First-principles data

| compound | space group | case | theory | remark | substitution energy [eV] |
|---|---|---|---|---|---|
| SrSnGeO5 | C2/c | Bi substituting for Ge, 1 in 4 | r2SCAN+rVV10 | - | 4.21 |
| trigonal Sc9In3O2 | P-3m1 | Br_O center, 1 in 4 | DFT-HSE06 | - | 5.86 |
| trigonal KBa3Ru2O9 | P-3m1 | S_O center (5-fold site), 1 in 18 | DFT-r2SCAN | not the ground state | 1.81 |
| rhombohedral Hf3N | R-3c | Zr_Hf center, 1 in 24 | DFT-r2SCAN | - | 0.00 |